Calculated properties

Q: What does PBEsol give for Ta on Si's site in CoSi2 (Fm-3m) (remark: not checked against measurements)?
A: The formation energy above that of the most favorable Ta site, at the Co-rich extreme where the formation energy of a native defect falls to zero is 0.11 eV, the formation energy above that of the most favorable Ta site, at the Si-rich extreme where the formation energy of a native defect falls to zero is 0.53 eV and the ΔE_f relative to the most stable Ta site (midpoint chemical potentials) is 0.32 eV.

Task: estimate the RPBE result for Ta at the Al position (Ta_Al) in ruthenium aluminide (No. 221) (remark: not checked against measurements).
Answer: formation energy above that of the most favorable Ta site, at the Ru-rich extreme where the formation energy of a native defect falls to zero 0.00 eV, formation energy above that of the most favorable Ta site, at the Al-rich extreme where the formation energy of a native defect falls to zero 0.00 eV and ΔE_f relative to the most stable Ta site (midpoint chemical potentials) 0.00 eV

Task: estimate the r2SCAN result for Ta at the Mo position (Ta_Mo) in molybdenum disilicide (No. 139) (remark: not checked against measurements).
Answer: formation energy above that of the most favorable Ta site, at the Mo-rich extreme where the formation energy of a native defect falls to zero 1.65 eV, formation energy above that of the most favorable Ta site, at the Si-rich extreme where the formation energy of a native defect falls to zero 0.00 eV and ΔE_f relative to the most stable Ta site (midpoint chemical potentials) 0.00 eV

Q: What does r2SCAN give for Ta at the Ni position (Ta_Ni) in nickel monoaluminide (No. 221) (remark: not checked against measurements)?
A: The formation energy above that of the most favorable Ta site, at the Ni-rich extreme where the formation energy of a native defect falls to zero is 2.78 eV, the formation energy above that of the most favorable Ta site, at the Al-rich extreme where the formation energy of a native defect falls to zero is 0.73 eV and the ΔE_f relative to the most stable Ta site (midpoint chemical potentials) is 1.76 eV.